| Formula | Space group | System | Functional | Remark | Result |
|---|---|---|---|---|---|
| fully H-covered Si(110) surface (one terminal H per first-layer Si) | - | band of the bend of SiH bonded to three Si (4 modes per cell) at the reacting site after the step Si-H* + SiMe3(NMe2) → Si-SiMe3* + HNMe2, 1.3 nm² per periodic cell | rev-vdW-DF2 | the product may have lower forms | harmonic vibrational frequency (intensity-weighted average) 605 cm-1 |
| β-Ga2O3 | C2/m | Be on Ga's site next to interstitial H, charge 0, at a 4-fold site of Ga, Cs symmetry, local vibrational mode: the highest of 3, mainly a stretch of O-H | PBEsol at r²SCAN's lattice | - | vibrational frequency in the harmonic approximation 3494 cm-1 |